Calculated properties

| Formula | Space group | Case | Functional | Remark | Result |
|---|---|---|---|---|---|
| SiO2/GaN system (polar GaN orientations) | - | O vacancy (charge 0; 1.3 Å into the amorphous SiO2 from the interface at the N face (000-1) of GaN; nearest its centre are Si at 1.3 Å, Si at 1.5 Å and O at 2.2 Å) in a stack | PBEsol on HSE06 geometries | atoms' shifts narrowly missed their lab check; one small model of the interface | defect-induced initial-state ΔE_B(Ga 2p) for one atom at a distance of 3.3 Å from the defect center 0.01 eV; defect-induced initial-state ΔE_B(O 1s) for one atom at a distance of 3.5 Å from the defect center -0.02 eV; defect-induced initial-state ΔE_B(Ga 2p) for one atom at a distance of 3.6 Å from the defect center 0.13 eV; defect-induced initial-state ΔE_B(Ga 2p) for one atom at a distance of 3.7 Å from the defect center 0.02 eV |
| diamond cubic Si | Fd-3m | Sn on Si's site next to interstitial C, net spin 0 μB at charge 0 and 1 μB at charge -1 | HISS + one-dimensional multiphonon theory with HSE06 coupling | such values missed their lab check badly, and real capture can be far faster | σ_n(T = 300 K) for direct multiphonon capture of an electron at a defect of charge 0 4.8e-14 cm² |
| the aqueous cleavage of the Ge-Si bond of GeH(SiH3)2-SiH3 (a cluster model of SiGe) by HF with H3O⁺ | - | 3 further explicit waters, etchant at 1 mol/L, its parts already together, dissociative path | PBE0-D3(BJ)/SMD//B3LYP-D4 | this method missed its lab check; ωB97M-V's barriers for Ge and SiGe are far above those from measured etch rates | largest free energy barrier at 25 °C measured from the reactants or any preceding minimum 187.2 kJ/mol; per-bond log10 TST rate (rate in s⁻¹) for 1 M preassociated etchant at T = 25 °C -20.0 |
| Sn diffusion along the coincidence interface of Mo(001) with TiN(001) | - | 8:9 coincidence cell, rotation angle 45°, TiN strained by -0.7% and -0.7% | RPBE | the same calculation in r2SCAN missed its lab check; an idealized interface | energy barrier for migration along [010] of the pair formed by Sn on a Mo site and a Mo vacancy 2.44 eV; energy barrier for migration along [-100] of the pair formed by Sn on a Mo site and a Mo vacancy 2.44 eV; E_m of the Sn interstitial/interstitialcy along [010] 2.10 eV; E_m of the Sn interstitial/interstitialcy along [-100] 2.10 eV |
| CH3 adsorbed on Ir(211) precovered with 8.2 CH3 per nm² | - | 1.09 nm² cell | RPBE//rev-vdW-DF2 | the same calculation in rev-vdW-DF2 missed its lab check on clean surfaces | adsorbate binding energy (negative = attractive) -0.48 eV; change in adsorbate binding energy from the clean surface (positive = weakened, negative = strengthened) 1.70 eV |
| tetragonal P4mm BaTiO3(001) slab between two VN(001) contacts held at the same potential | - | 16 cation planes thick, ending in TiO2 below and BaO above, rock-salt VN strained to fit the film, abrupt single-domain model, polarized toward the top interface | r²SCAN+rVV10 | not checked against measurements; carriers spilled into the film in r2SCAN+rVV10, so barriers and fields reflect a pinned band edge, not the interface | P_z(E = 0) of the mid-film structure 34.8 μC cm⁻²; mid-film electric displacement 34.9 μC cm⁻² |
| CaMgSi2O6 with an amorphous structure | - | one H2 molecule, at one cell's bottleneck, in a ring of 2 Ca, 1 Mg, 4 Si and 7 O atoms, centred 1.47 Å from the nearest atom of the undisturbed glass, closest contact H to O 1.75 Å | r²SCAN+rVV10 | not checked against measurements; a learned potential made the glass; bonds of the glass change | bottleneck energy of the easiest permeation path through the glass, relative to the permeant in vacuum 0.95 eV; E_a for diffusion (highest transition state on the easiest route through the glass vs. the most stable site) 1.15 eV; ZPE-corrected minus uncorrected permeation barrier 0.18 eV |
| cubic BN | F-43m | Nb substitutional on B | DFT-r2SCAN | - | r_min(Nb–N), charge state q = +2 1.84 angstrom; displacement of Nb from the lattice site in charge state +2 0.04 angstrom; r_min(Nb–N), charge state q = 0 1.90 angstrom; displacement of Nb from the lattice site in charge state 0 0.02 angstrom |
| low-k organosilicate glass (SiCOH) with a 1:3 CH3:Si ratio (Si30C10O55H30 supercell) | - | reaction Si-O + HBr → Si-Br + H-O of one molecule with one Si-O bond, one site selected for low final-state energy, d(Si–O) = 1.63 Å, ∠Si–O–Si = 151°, attacked Si with 3 O and 1 C neighbors, leaving O with 2 Si | rev-vdW-DF2 on r²SCAN+rVV10 geometries | barely checked against measurements; the glass is a bond-switching model; probably about 0.2 eV too low, to judge by coupled cluster on molecules | saddle-point energy (isolated molecule + pristine glass taken as zero) 0.93 eV; barrier to reaction from the molecule's energetically most favourable state beside the bond 0.82 eV |
| the reaction CH2OH* → CHOH* + H* on Rh(100) | - | - | rev-vdW-DF2 | - | transition-state C–H bond length for the bond being broken 1.47 angstrom; magnitude of the TS imaginary frequency with the slab atoms held fixed 618 cm-1; Bader charge on the adsorbate in the transition state (net) -0.08 e; ΔE_ZPE‡ for the forward reaction -0.16 eV |
| a-InGaZnO (In:Ga:Zn = 1:1:2) | - | Ga atom (bonded to 4 O; 3.73 Å from the defect) at an O vacancy with one H 3.7 Å away (charge -1; as H on metal; the missing O was bonded to 2 Ga and 1 Zn; the metals nearest to the vacant site are Zn at 1.4 Å, In at 1.9 Å, Zn at 2.3 Å, Ga at 3.0 Å and Zn at 3.3 Å) | DFT-r2SCAN | such values missed their lab check; a learned potential made the glass; metals trap two of the electrons, and in HSE06 such forms are almost never as stable as charge +1 | NQCC C_Q for Ga-71 -10.9 MHz; EFG asymmetry parameter η 0.52 |
| Mn substituting for Si at the Σ3 (112)[1-10] symmetric tilt grain boundary in fluorite CoSi2 | - | 2.89 solute atoms per nm² | DFT-r2SCAN | - | shortest Mn-Co contact 2.42 angstrom; shortest Mn-Si contact 2.42 angstrom; q_Bader(Mn solute) 0.64 e; segregation-induced normal expansion of the grain boundary, relative to the undecorated boundary -0.01 angstrom; μ(Mn solute) 3.20 μ_B |
| the gas-phase dissociative electron attachment e⁻ + CoCl(CO)3 → Co(CO)3 + Cl⁻ | - | - | CCSD(T)//ωB97X-D3(BJ) | not checked against measurements; some of this molecule's thresholds have a large triples correction; a ground state's spin is unsure; spin-contaminated | thermochemical threshold E_th(0 K) -0.03 eV |
| amorphous Ga-Zn-O with Ga:Zn = 1:1 | - | Ga atom (bonded to 4 O at 1.81 to 1.92 Å), pristine structure from quench run 5 | DFT-r2SCAN | such values missed their lab check; a learned potential made the glass | NQCC C_Q for Ga-71 -23.4 MHz; EFG asymmetry parameter η 0.57 |
| a-InGaZnO (In:Ga:Zn = 5:1:6) | - | in the absence of defects | r²SCAN with semicore states | such values missed their lab check; a learned potential made the glass | mean ¹⁷O QCC magnitude (C_Q, average of 7 quenched configurations) 2.94 MHz; mean absolute ¹⁷O quadrupolar coupling constant C_Q (minimum of 7 quenched samples) 2.65 MHz; mean absolute ¹⁷O quadrupolar coupling constant C_Q (maximum of 7 quenched samples) 3.05 MHz; 1σ inter-sample scatter of the mean ¹⁷O NQCC magnitude, C_Q, over 7 quenched models 0.15 MHz; mean size of the quadrupole coupling C_Q of ⁶⁷Zn, mean over 7 quenched samples 21.5 MHz; mean size of the quadrupole coupling C_Q of ⁶⁷Zn, lowest of 7 quenched samples 20.7 MHz |
| •Ga≡N3 defect near the HfO2/GaN(0001) interface | - | 0.7 Å into the GaN from interface 1, the Ga face, (0001), of GaN against HfO2, total charge 0, reaction: Ga-H + H2O → Ga-OH + H2 | DFT-HSE06 | one path at one site in one model; not checked against measurements | initial-state energy E_IS referenced to the isolated neutral passivated dangling bond and H2O(g) 0.05 eV; energy at the top of the reaction barrier, taking the isolated uncharged passivated site plus H2O in vacuum as zero 1.40 eV; relative energy of the final state (zero = neutral passivated site alone + H2O gas) 0.08 eV |
| wurtzite GaN | P63mc | Be on Ga's site next to In on Ga's site, charge 0, spin 1/2, about C1 symmetry, nucleus: Ga with 4 N at 1.93 to 1.96 Å, 1.94 Å from the atom with the most spin | PBEsol on HSE06 geometries | the isotropic part lacks core polarization | isotropic hf interaction constant a of ⁶⁹Ga -70.9 MHz; Ga-69 dipolar hyperfine constant A_dip (A∥ = A_iso + 2A_dip) -1.33 MHz |
| zinc-blende GaAs | F-43m | Ti substitutional on Ga, charge -1, spin 1, about Td symmetry, nucleus: Ga with 4 As at 2.42 to 2.47 Å, 4.03 Å from the atom with the most spin, mean of 12 alike | r²SCAN on HSE06 geometries | the isotropic part lacks core polarization; in a test radical the isotropic part was over 25% off the all-electron value | isotropic hf interaction constant a of ⁶⁹Ga 70.1 MHz; Ga-69 dipolar hyperfine constant A_dip (A∥ = A_iso + 2A_dip) 1.23 MHz |
| the transition state of the gas-phase abstraction Ru(acac)3 + H → Ru(CH3C(O)CHC(CH2)O)(acac)2 + H2 | - | triplet path; acac: acetylacetonate | ωB97X-D3(BJ) | - | imaginary frequency ν‡ (absolute value) 1492 cm-1; Hirshfeld fragment charge (first reactant) 0.01 e; net spin population on the first reactant fragment 1.54 |
| aqueous Si–N hydrolysis of the Si(NH2)2(OH)-NHSiH3 cluster model of SiN_x with water as the attacking species | - | associative pathway in pure water, 4 extra explicit H2O | ωB97M-V/C-PCM//B3LYP-D4 | this method missed its lab check; the change with temperature is unreliable; ωB97M-V's Si-N barriers are far below those from measured etch rates | log₁₀(k_TST/s⁻¹) per bond (pure H₂O, 80 °C) 0.7; log₁₀(k_TST/s⁻¹) per bond (pure H₂O, 160 °C) 1.1 |
| Ga atom dissolved interstitially in amorphous Ru50Zr50 | - | optimized from starting points in the largest free-volume pockets, avg. over sites | DFT-r2SCAN | not checked against measurements; a learned potential made the glass | dissolution energy relative to bulk Ga -0.60 eV; E_sol at the saddle point of the easiest hop, referenced to bulk Ga 0.52 eV |
| reaction of the silicon oxynitride model cluster Si(NH2)2(OH)-OSiH3 with aqueous H2PO4⁻ to break the Si–O bond | - | 3 additional explicit H₂O, etchant at 1 mol L⁻¹, associative reaction path | ωB97M-V/C-PCM//B3LYP-D4 | this method missed its lab check; probably overstates the barrier, as another protonated group would leave first | Gibbs energy of activation at 25 °C taken as the largest increase from the reactants or any preceding minimum on or off the reaction path 63.6 kJ/mol; log10 of the pseudo-first-order Eyring rate constant per bond in s⁻¹ at 25 °C and 1 mol/L etchant 1.6 |
| hydrolytic Si–N scission mediated by aqueous NH3 in a Si(OH)3-NHSi(OH)3 cluster representing silicon nitride | - | 3 additional explicit H₂O, etchant at 1 mol L⁻¹, associative reaction path | LC-ωPBE-D3(BJ)/SMD//B3LYP-D4 | this method missed its lab check | ΔG(separated reactants → reactant complex) at 25 °C 8.8 kJ/mol; first transition-state free energy with respect to infinitely separated reactants (silicon–oxygen bond formation and hydrogen transfer, 25 °C) 54.4 kJ/mol; free-energy difference at 25 °C (first intermediate, an adduct, minus separated reactants) 40.1 kJ/mol; TS2 free energy referenced to the free reactants (H-transfer step, T = 25 °C) 54.8 kJ/mol; Gibbs energy ΔG of the 2nd intermediate (addition complex) relative to the infinitely separated reactants at 25 °C 20.6 kJ/mol; Gibbs energy ΔG of the Si–N bond-breaking transition state TS3 at 25 °C referenced to infinitely separated reactants 26.6 kJ/mol |
| orthorhombic NiGe | Pnma | isostructural with MnP, axes chosen so that b < a < c, pulled parallel to [010], only the axial stress nonzero | DFT-r2SCAN | - | deformation energy ΔE at 1% strain in tension 0.5 meV/atom; deformation energy ΔE at 2.5% strain in tension 3.0 meV/atom; deformation energy ΔE at 5% strain in tension 11.7 meV/atom; deformation energy ΔE at 7.5% strain in tension 25.9 meV/atom; deformation energy ΔE at 8.8% strain in tension 35.0 meV/atom; deformation energy ΔE at 10% strain in tension 45.3 meV/atom |